DFT results

TASK predicts that N replacing O near the interface of an amorphous HfO2 layer on amorphous InGa3Zn2O8 (at a depth of 2.3 Å in amorphous InGa3Zn2O8 from interface 1, with 2 Ga and 1 In nearest neighbors) (remark: one site in one model; a metastable level in HSE06; includes a wider rearrangement of the stack; not converged with the cell's size; the same calculation in HSE06 missed its lab check) has a defect level (+3/+2) above E_V of a-InGa3Zn2O8 of 1.44 eV and a defect level (+2/+1) above E_V of a-InGa3Zn2O8 of 1.27 eV.